- amorphous Al2O3 with 7.2 OH per nm², surface Al atom (bonded to 5 O, and to N of the adsorbate; 1.9 Å below the adsorbate-free surface's top heavy atom) beside intact adsorbed pyridine, coverage 0.90 per nm²: r²SCAN on r²SCAN+rVV10 geometries (remark: one small patch, and a learned potential made the glass; the surface is metastable, as it has a lower form) net Bader charge of the aluminum atom in the ground state 2.51 e, QTAIM charge of Al in the presence of the core hole, including the hole's charge 2.94 e